{"formula": "ordered In0.5Al0.5Sb", "sg": "P3m1, No. 156", "case": "(11-20) facet, slab thickness = 6.7 Å", "xc": "PBEsol", "VBM depth below vacuum [eV]": 4.98}
{"formula": "β-Ga2O3", "sg": "C2/m, No. 12", "case": "(100) facet, slab thickness = 6.0 Å", "xc": "WC", "VBM depth below vacuum [eV]": 7.27}
{"formula": "Li2SnN2", "sg": "P-3m1", "case": "(11-20) surface, 9.8 Å film", "xc": "HSE06", "VBM depth below vacuum [eV]": 5.11}
{"formula": "gamma-P3N5", "sg": "Imm2", "case": "(100) surface, 5.2 Å film", "xc": "WC", "VBM depth below vacuum [eV]": 5.39}